First-principles data

- monoclinic hafnium(IV) oxide, (W(Hf)–V(O)) defect complex, charge -1, spin 3/2, on the O site with 3 Hf at a mean 2.08 Å, about C1 symmetry, nucleus: Hf with 7 O at 2.05 to 2.25 Å, 3.31 Å from the atom with the most spin: DFT-HSE06 (remark: hardly checked against measurements for such a metal; the isotropic part lacks core polarization) isotropic component of the ¹⁷⁷Hf hyperfine tensor 5.15 MHz, ¹⁷⁷Hf anisotropic hyperfine parameter b (A∥ = a + 2b) -0.15 MHz